Calculated properties

PBEsol predicts that the (010) Ge1 Ni1 Ti1 surface in Pnma, #62 (film 5.6 angstroms in thickness) has an E_vac − E_F of 4.6 eV.

r²SCAN predicts that Hf1 Mg3 Pd4 in P4/mmm, #123 has an E_f of -0.7 eV per atom.

LDA gives a sheet of NbMoS2Se2 in C2/m (1 layer) (remark: doubtful: it includes the strain energy of another functional's geometry) an E_f of -0.9 eV per atom.

SevenNet-0 (machine-learned potential) gives the (100) surface of LiMgBN2 in I-4m2 (3.8 Å film) a γ_surf of 0.6 J/m^2.